Computed values

| Crystal | Space group | System | Functional | Remark | Overall reaction energy per removed atom [eV] |
|---|---|---|---|---|---|
| fluorinated monoclinic ZrO2(-111), with 18.0 F per nm² | - | reaction Zr* + 4 F* + 4 HI(g) → Zr vacancy + ZrI4(g) + 4 HF(g) at a top Zr atom (originally bonded to 6 F; already out on the surface, 6.4 Å from its lattice site), in a rebuilt form of the surface, 1.33 nm² cell | RPBE//r2SCAN+rVV10 | r2SCAN+rVV10 missed its lab check on which materials etch; the surface has many rebuilt forms, and lower ones may exist; the surface is metastable, as it has a lower form | 2.30 |
| crystalline LaCl₃ | P63/m | etch reaction LaCl3(s) + Htfac(g) → LaCl2(tfac)(g) + HCl(g) (tfac = trifluoroacetylacetonate) | ωB97M-V//r2SCAN+rVV10 | only r2SCAN+rVV10 has a lab check's verdict | 3.12 |